Cd2HgZnTe4 (P3m1), +4.5% shear strain between [0001] and [11-20] / HISS / theoretical lowest direct band-gap energy E_dir 1.309 eV / strain-induced change in total energy 3.171 meV/atom / σ_shear 0.680 GPa
magnesium mercury zinc selenide (MgHg2Zn3Se6) (No. 156) / hybrid DFT (HSE06) / ΔH_f -0.8 eV/atom
InAl4P3As2 (R3m), at 3 GPa / DFT (r2SCAN) / static k value 10
Na2CdHfSe2Te2 (No. 42) / rev-vdW-DF2 / theoretical energy gap 0.8 eV
RuSn2 intermetallic (No. 140) / PET-OMat-S (machine-learned potential) / lowest zone-center optical phonon frequency (negative if imaginary) 80.58 cm⁻¹
YLiSTe (No. 166) / BEEF-vdW / m_h* (harmonic average over directions) 0.651 mₑ
Ca2PdAu (Fm-3m), +0.5% biaxial strain in the (110) plane / DFT (r2SCAN) / density of states N(E) averaged over approximately E_F ± 0.2 eV 0.460 states/eV per atom / avg. Fermi velocity v_F 7.028 10⁵ m/s / strain-induced change in total energy 0.350 meV/atom / average in-plane normal stress (+ tensile, − compressive) 0.463 GPa
cadmium zinc selenide (Cd3ZnSe4) (No. 160), pressurized to 3 GPa / Stillinger-Weber (force field) (remark: without LO-TO splitting) / highest phonon wavenumber at q = 0 (without LO–TO splitting) 328 cm⁻¹
cesium rubidium gold antimonide (CsRb2Au3Sb2) (No. 166) / DFT (r2SCAN) (remark: without LO-TO splitting) / highest phonon wavenumber at q = 0 (without LO–TO splitting) 184 cm⁻¹
Na2BaSiSe4 (I-42m) / BLYP (remark: doubtful: it includes the strain energy of another functional's geometry) / ΔH_f -1.2 eV/atom
α-N (No. 205), pressurized to 2 GPa / r²SCAN+D3(BJ) (remark: doubtful: the result may have an error that comes from the set-up or the analysis) / lowest zone-center optical phonon frequency (negative if imaginary) 43.23 cm⁻¹
magnesium zinc mercury telluride (MgZn2Hg2Te5) (No. 44) / MACE-MPA-0 (machine-learned potential) / K_0 38 GPa
In5N2As3 (No. 119) / r²SCAN-L / average volume per atom 23 Å^3/atom
Zr5Ga (P4/mmm) / hybrid DFT (HSE06) / K_0 90 GPa
aluminum telluride (AlTe) (No. 12) / r²SCAN+rVV10 (remark: doubtful: it includes the strain energy of another functional's geometry) / ΔH_f -0.4 eV/atom
Sn3Ge3Se3STe2 (No. 8) / DFT-PBEsol / ΔH_f -0.3 eV/atom
aluminum silicide (Al6Si5) (No. 167), -2.4% equibiaxial strain in (0001) / hybrid DFT (HSE06) / theoretical lowest direct band-gap energy E_dir 1.270 eV / strain-induced change in total energy 12.17 meV/atom / average in-plane normal stress (+ tensile, − compressive) -4.334 GPa
sodium silver bismuth chloride (NaAg2BiCl6) (No. 146) / DFT (r2SCAN) / average high-frequency dielectric constant 3.658 / n_avg (long-wavelength limit, mean over directions) 1.913 / birefringence Δn (n_e − n_o) -0.044
Mg4ZnS3Se2 (No. 160), +1% biaxial strain in (0001), no Poisson relaxation / hybrid DFT (HSE06) / theoretical energy gap 3.2 eV
magnesium zinc telluride (Mg2Zn5Te7) (No. 160) / PET-OMat-S (machine-learned potential) (remark: without LO-TO splitting) / highest phonon wavenumber at q = 0 (without LO–TO splitting) 283 cm⁻¹
AsSeCl (P3m1), at 4 GPa / HSE06+D3 / cell length a 3.620 Å / cell length c 5.710 Å / D_calc 4.852 g/cm^3 / average distance from each atom to its closest neighbor 2.582 Å / min. Se–1NN distance 2.537 Å / longest Se bond length in the first coordination shell 2.537 Å
L12 Fe3Ga / optB86b-vdW / lowest zone-center optical phonon frequency (negative if imaginary) 187.7 cm⁻¹
potassium titanium chloride (K2TiCl6) (No. 164) / RS-DDH / theoretical lowest direct band-gap energy E_dir 4.562 eV
calcium silver oxide (CaAgO2) (No. 12) / BEEF-vdW / K_0 87 GPa
GaAlB2N4 (Amm2) / TASK / m_h* (harmonic average over directions) 0.596 mₑ
W2IrPt (Pmm2) / DFT (r2SCAN) / λ_ep 0.323 / electron mean free path (EMFP) at 300 K 8.780 nm
TiFeNiAl (F-43m) / DFT-PBEsol / density of states N(E) averaged over approximately E_F ± 0.2 eV 0.815 states/eV per atom / avg. Fermi velocity v_F 2.716 10⁵ m/s / spin polarization around the Fermi energy 0.70 % / maximum site-projected spin moment 0.180 μ_B
Ga2AlPAs2 (Imm2) / PET-OMAD-S (machine-learned potential) / Voigt–Reuss–Hill shear modulus 38.17 GPa / Young's modulus (Voigt–Reuss–Hill average) 96.83 GPa / Poisson's ratio (Hill) 0.269 / Vickers hardness predicted by an empirical model 5.763 GPa / isotropic aggregate V_P 5.242 km s⁻¹ / speed of sound (shear waves, polycrystal) 2.949 km s⁻¹
nickel palladium silver oxide (NiPdAg2O4) (No. 10), +2% biaxial strain in (001), no Poisson relaxation / DFT (r2SCAN) / strain-induced change in total energy 9.546 meV/atom / average in-plane normal stress (+ tensile, − compressive) 5.875 GPa
TeSe2 (No. 166), uniaxially strained by +0.5% along [1-100] / DFT (LDA) / average volume per atom 27 Å^3/atom
HfZr2S2Se4 (No. 156) / HSE06+D3(BJ) / average volume per atom 23 Å^3/atom
SrLaPt2Ge6 (Amm2) / DFT-PBEsol / ΔH_f -0.7 eV/atom